Calculated properties

- initially adsorbate-free Al(111) slab with Cl added at an areal density of 14.5 nm⁻², recoil ejection of AlCl from the surface, kick along the outward normal to the group fragment of 1 Al and 1 Cl as a whole with ligands that it shared with its neighbours, which has 8 Al-Al and 1 Cl-Al bonds to the surface and whose Al lies 5.68 Å below the highest atom, 0.83 nm² cell at 0 K, one trajectory after a recoil of 11.31 eV, the departing fragment being the kicked atoms with any ligands that hung on them, less any that have broken away: r²SCAN molecular dynamics magnetic moment within the departing fragment's atomic spheres (at 377.68 fs) 0.00 μB, magnetic moment within the departing fragment's atomic spheres (at 420.14 fs) 0.00 μB, magnetic moment within the departing fragment's atomic spheres (at 470.41 fs) 0.00 μB
- α-Al2O3 (0001) surface after substituting 2 F for O at 5.1 per square nanometre, starting from the bare surface, recoil ejection of AlF from the surface, one trajectory at a recoil energy of 16.07 eV, collective outward-normal kick to AlF including bridging ligands, 2 Al-O, 2 Al-F and 1 F-Al surface bonds, Al 1.70 Å below the highest atom, 1.37 nm² cell, 0 K, departing species defined as the kicked atoms and any ligands hanging on them, excluding any that split off: r²SCAN molecular dynamics magnetic moment within the departing fragment's atomic spheres (at 76.22 fs) 0.30 μB, magnetic moment within the departing fragment's atomic spheres (at 92.31 fs) 0.33 μB, magnetic moment within the departing fragment's atomic spheres (at 114.27 fs) 0.32 μB, magnetic moment within the departing fragment's atomic spheres (at 153.56 fs) 0.19 μB
- initially bare α-quartz SiO2(0001), closed by siloxane bridges, then modified (added HF: 4.9 per nm²), recoil ejection of Si(OH)2 from the surface, kick along the outward normal to the group Si(OH)2 as a whole, which has 2 Si-O bonds to the surface and whose Si lies 1.32 Å below the highest atom, 1.44 nm² cell at 0 K, one trajectory after a recoil of 19.47 eV, the departing fragment being the kicked atoms with any ligands that hung on them, less any that have broken away: r²SCAN molecular dynamics magnetic moment within the departing fragment's atomic spheres (at 110.17 fs) 0.00 μB, magnetic moment within the departing fragment's atomic spheres (at 140.72 fs) 0.00 μB, magnetic moment within the departing fragment's atomic spheres (at 176.39 fs) 0.00 μB
- amorphous HfO2 with 6.7 OH per nm², then modified (OH replaced by F: 6.7 per nm²), recoil ejection of HfF from the surface, kick along the outward normal to the group HfF as a whole, which has 2 Hf-O and 3 Hf-F bonds to the surface and whose Hf lies 1.90 Å below the highest atom, 1.19 nm² cell at 0 K, one trajectory after a recoil of 16.91 eV, the departing fragment being the kicked atoms with any ligands that hung on them, less any that have broken away: r²SCAN molecular dynamics (remark: a learned potential made the glass) magnetic moment within the departing fragment's atomic spheres (at 14.26 fs) 0.00 μB, magnetic moment within the departing fragment's atomic spheres (at 26.52 fs) 0.00 μB, magnetic moment within the departing fragment's atomic spheres (at 42.92 fs) 0.00 μB, magnetic moment within the departing fragment's atomic spheres (at 66.58 fs) 0.00 μB, magnetic moment within the departing fragment's atomic spheres (at 95.23 fs) 0.00 μB, magnetic moment within the departing fragment's atomic spheres (at 133.89 fs) 0.00 μB
- initially adsorbate-free Mo(110) slab with N added at an areal density of 4.8 nm⁻², recoil ejection of MoN from the surface, MoN kicked as a unit along the outward surface normal, shared ligands included, 10 Mo-Mo, 1 Mo-N and 2 N-Mo surface bonds, Mo 0.94 Å below the topmost atom, 0.84 nm² supercell, T = 0 K, one 10.92 eV recoil trajectory, fragment taken as the kicked atoms with whatever ligands clung to them, less any lost: r²SCAN molecular dynamics magnetic moment within the departing fragment's atomic spheres (at 143.53 fs) 4.41 μB, magnetic moment within the departing fragment's atomic spheres (at 191.17 fs) 4.50 μB